[linear response in PBEsol] CoPdBe2 in P4/mmm, no. 123: EPC constant λ = 0.13
[HSE06 hybrid DFT] vacancy-ordered double perovskite rubidium hexabromopalladate(IV): computed E_g (direct) = 1.32 eV
[r²SCAN+rVV10] Pt2InSe3 in R-3m: average volume per atom = 22.9 Å³ per atom
[Boltzmann transport at a constant relaxation time (r²SCAN's bands fitted to HSE06's, with spin-orbit coupling)] sulvanite copper niobium sulfide in P-43m, no. 215, temperature: 600, bands: hse06, doping: 21: thermoelectric power for 10²¹ electrons/cm³ at 600 K assuming a constant relaxation time = -127 μV/K, m*_cond (n-type, n = 10²¹ cm⁻³, T = 600 K) = 1.39 m_e, Fermi surface complexity factor at an electron concentration of 10²¹ cm⁻³ and 600 K = 2.3, (S²σ)_max for electron doping (CRTA, τ = 10 fs, T = 600 K) = 34.2 μW/(cm K²), doping-optimised n-type power factor along the most favourable axis at 600 K for a 10 fs scattering time = 34.2 μW/(cm K²), best-to-worst-axis S²σ ratio at 600 K, at the electron concentration that maximises the best-axis S²σ = 1.0
[r2SCAN meta-GGA] gallium(I) chloride in Cmcm, no. 63: high-frequency relative permittivity = 6.60
[r²SCAN, from the Fermi surface] MgHfBi in P4/nmm, no. 129: mean free-carrier plasma frequency ω_pl = 3.07 eV
[r²SCAN+rVV10] cryolite-type sodium hexafluoroscandate: computed bandgap energy = 7.97 eV
[optB86b-vdW] TlGe3TeI5 in Pm, no. 6: ρ_calc = 5.50 g cm⁻³, formation energy with respect to competing phases = 69 meV per atom
[r²SCAN+rVV10] KPdTlP2 in P21/m, no. 11: computed bandgap energy = 0.18 eV
[r2SCAN meta-GGA] SrTiN2 in P4/nmm, no. 129: formation enthalpy = -1.62 eV atom⁻¹
[BEEF-vdW] YRuP in Pnma, no. 62: average volume per atom = 17.2 Å³ per atom
[r2SCAN meta-GGA] LaMg2Ga2 in I4/mmm, no. 139: net magnetic moment μ = 0.00 μ_B/atom
[r2SCAN meta-GGA] MgZnNBr in Cmcm: computed bandgap energy = 2.55 eV
[r2SCAN meta-GGA] Na2Pd3O4 in Immm: net magnetic moment μ = 0.00 μ_B/atom
[HSE06 hybrid DFT] TlBi3O4I2 in Amm2, no. 38: computed E_g (direct) = 2.99 eV
[r²SCAN+D4] bismuth tellurium bromide in P3m1, no. 156: net magnetic moment μ = 0.00 μ_B/atom
[r2SCAN meta-GGA] LiSr2AlSi2 in Ibam, no. 72: net magnetic moment μ = 0.00 μ_B/atom
[r²SCAN, from the Fermi surface] Li5Pb in P-3m1, no. 164: mean free-carrier plasma frequency ω_pl = 4.57 eV
[r²SCAN+rVV10, for the best-conducting or the mean polarisation] Ba2PdTe4 in Immm, no. 71: lowest plasmon energy ħω_p (highest-conductivity or averaged polarization) = 2.33 eV
[anisotropic Eliashberg theory in PBEsol] Nb5W in Cmmm, no. 65: superconducting transition temperature from anisotropic Eliashberg theory = 8.0 K
[DFT (PBEsol)] NpSbO6 in R-3, no. 148: computed E_g (direct) = 0.88 eV
[HSE06 hybrid DFT] RbSbTe2 in R-3m, no. 166: computed bandgap energy = 1.13 eV
[r²SCAN+rVV10] Li3AlBr6 in R3, no. 146: ρ_calc = 3.84 g cm⁻³, formation energy with respect to competing phases = 47 meV per atom, cohesive energy (E_coh) = 3.26 eV atom⁻¹
[HSE06 hybrid DFT] Cu2Ga2Se3S in Pm, no. 6: average volume per atom = 21.3 Å³ per atom